First-principles data

compound  symmetry  case  method  remark  result
(111) L12 Fe3Ga surface  -  film 6.2 angstroms in thickness  DFT (PBEsol)  -  DOS within ~0.2 eV of EF 1.183 states/eV per atom; spin polarization P close to the Fermi level -42.10 %; maximum local spin moment 2.356 μB
(110) face-centered cubic titanium surface  -  film 8.6 angstroms in thickness  DFT (PBEsol)  -  DOS within ~0.2 eV of EF 1.496 states/eV per atom
(001) MoAlB MAB phase surface  -  film 4.6 angstroms in thickness  r2SCAN meta-GGA  -  DOS within ~0.2 eV of EF 0.615 states/eV per atom
(100) orthorhombic ruthenium diboride surface  -  film 8.6 angstroms in thickness  optB88-vdW  -  DOS within ~0.2 eV of EF 0.291 states/eV per atom
palladium  -  (111)-oriented slab, ca. 11 Å thick, outermost palladium exchanged for nickel  DFT-LDA  -  DOS within ~0.2 eV of EF 2.022 states/eV per atom; spin polarization P close to the Fermi level -65.43 %; maximum local spin moment 0.881 μB
(0001) hcp iron surface  P63/mmc, No. 194  film 21.1 angstroms in thickness  DFT (PBEsol)  doubtful  DOS within ~0.2 eV of EF 1.378 states/eV per atom
CoNiSi4  R-3m, No. 166  -  DFT-LDA  -  DOS within ~0.2 eV of EF 0.202 states/eV per atom
La2Bi  I4/mmm, No. 139  -  DFT (PBEsol)  -  DOS within ~0.2 eV of EF 1.341 states/eV per atom
(10-10) MoCrC2 surface  P-3m1, No. 164  film 4.9 angstroms in thickness  DFT (PBE)  doubtful  DOS within ~0.2 eV of EF 0.872 states/eV per atom
(0001) CrSi2-type tantalum digermanide surface  -  film 11.2 angstroms in thickness  DFT (PBEsol)  -  DOS within ~0.2 eV of EF 0.711 states/eV per atom
(001) rock-salt indium nitride surface  Fm-3m, No. 225  film 11.6 angstroms in thickness  DFT (PBEsol)  doubtful  DOS within ~0.2 eV of EF 0.074 states/eV per atom
AuCu3-type YSn3  -  -  r2SCAN meta-GGA  doubtful  DOS within ~0.2 eV of EF 0.467 states/eV per atom; average Fermi velocity 7.611 10⁵ m/s